Calculated properties

* monoclinic Nb5C2 (No. 15): r2SCAN meta-GGA shear modulus 76.5 GPa, Young's modulus 206 GPa, Poisson ratio 0.35, density 7.83 g/cm³, hydrostatic bulk modulus 221 GPa, universal anisotropy index 0.91
* monoclinic Gd4TiO4Se4 (No. 12): r2SCAN meta-GGA shear modulus 42.4 GPa, Young's modulus 108 GPa, Poisson ratio 0.27, density 6.85 g/cm³, hydrostatic bulk modulus 77.1 GPa, universal anisotropy index 0.31
* tetragonal AgCd2AlS4 (No. 121): r2SCAN meta-GGA shear modulus 18.9 GPa, Young's modulus 51.5 GPa, Poisson ratio 0.37, density 4.35 g/cm³, hydrostatic bulk modulus 64.2 GPa, universal anisotropy index 1.0
* Ba3CaPt2 (C2/m): r²SCAN+rVV10 shear modulus 6.9 GPa, Young's modulus 18.1 GPa, Poisson ratio 0.31, density 5.70 g/cm³, hydrostatic bulk modulus 13.8 GPa, universal anisotropy index 1.8
* hexagonal PdAg6Au (No. 187): r2SCAN meta-GGA shear modulus 34.4 GPa, Young's modulus 94.1 GPa, Poisson ratio 0.37, density 11.6 g/cm³, hydrostatic bulk modulus 118 GPa, universal anisotropy index 0.32
* BaNi3Au2 (P6/mmm): r2SCAN meta-GGA shear modulus 44.8 GPa, Young's modulus 117 GPa, Poisson ratio 0.31, density 10.9 g/cm³, hydrostatic bulk modulus 100 GPa, universal anisotropy index 0.11
* tetragonal Ta2WGa2 (No. 127): r2SCAN meta-GGA shear modulus 112 GPa, Young's modulus 286 GPa, Poisson ratio 0.28, density 14.3 g/cm³, hydrostatic bulk modulus 215 GPa, universal anisotropy index 0.78
* rhombohedral RbYS2 (No. 166): r²SCAN+rVV10 shear modulus 30.3 GPa, Young's modulus 75.4 GPa, Poisson ratio 0.24, density 3.67 g/cm³, hydrostatic bulk modulus 48.7 GPa, universal anisotropy index 0.55
* orthorhombic Nd3Ag4Sn4 (No. 71): r2SCAN meta-GGA shear modulus 43.0 GPa, Young's modulus 109 GPa, Poisson ratio 0.27, density 8.31 g/cm³, hydrostatic bulk modulus 77.5 GPa, universal anisotropy index 0.18
* hexagonal AgAuZn6 (No. 187): r2SCAN meta-GGA shear modulus 42.2 GPa, Young's modulus 112 GPa, Poisson ratio 0.33, density 9.79 g/cm³, hydrostatic bulk modulus 110 GPa, universal anisotropy index 0.06
* Mg4PtSi2 (R-3m): r2SCAN meta-GGA shear modulus 37.8 GPa, Young's modulus 95.6 GPa, Poisson ratio 0.27, density 4.10 g/cm³, hydrostatic bulk modulus 67.5 GPa, universal anisotropy index 0.38
* hexagonal Ti2Mn3Si (No. 194): r2SCAN meta-GGA shear modulus 105 GPa, Young's modulus 237 GPa, Poisson ratio 0.13, density 5.92 g/cm³, hydrostatic bulk modulus 107 GPa, universal anisotropy index 0.04
* tetragonal YPt2Zn2 (No. 139): r2SCAN meta-GGA shear modulus 30.3 GPa, Young's modulus 84.3 GPa, Poisson ratio 0.39, density 11.2 g/cm³, hydrostatic bulk modulus 125 GPa, universal anisotropy index 0.29
* orthorhombic BaSrCdAsP (No. 36): r²SCAN+rVV10 shear modulus 27.9 GPa, Young's modulus 69.6 GPa, Poisson ratio 0.24, density 5.04 g/cm³, hydrostatic bulk modulus 44.2 GPa, universal anisotropy index 0.49
* tetragonal BaMgPt2In (No. 119): r2SCAN meta-GGA shear modulus 24.4 GPa, Young's modulus 66.3 GPa, Poisson ratio 0.36, density 9.45 g/cm³, hydrostatic bulk modulus 77.2 GPa, universal anisotropy index 0.09
* orthorhombic tetraphosphorus trisulfide (No. 62): r²SCAN+rVV10 shear modulus 6.0 GPa, Young's modulus 15.2 GPa, Poisson ratio 0.26, density 2.15 g/cm³, hydrostatic bulk modulus 10.7 GPa, universal anisotropy index 0.74 [experiment: P4S3 (phase not stated): density = 2.03 g/cm³ (290 K, orthorhombic); P4S3 (α, Pnma): bulk modulus = 5.9 GPa (298 K, isothermal)]